First-principles data

Compound  Space group  Functional  Result
ScHfCu₂  Fm3̄m  r²SCAN  modulus of rigidity 45 GPa; elastic modulus 120 GPa
Li4Pt5O12  P2/m  r²SCAN  optical dielectric constant calculated with r2SCAN 5.80
NbCoGe  Pnma  r²SCAN  volume per atom 14.0 Å³/atom
Mg2SiS4  Pmn21  r²SCAN  volume per atom 23.3 Å³/atom
Tl₃ScBr₆  R3̄  r²SCAN+rVV10  magnetic moment per atom 0.00 μB/atom
ZrCrH8  I-4  HSE06  calculated direct gap E_g^dir 2.60 eV
CrAlP2  I-42d  r²SCAN  formation enthalpy -0.35 eV/atom
cesium hexafluorohafnate  P6₃mc  HSE06  calculated E_gap 9.52 eV